SCAN gives TaNb5N6 [P-6] (remark: doubtful: it includes the strain energy of another functional's geometry) an enthalpy of mixing ΔH_mix from the P6̄2m end members TaN and NbN of -4.984 meV atom⁻¹.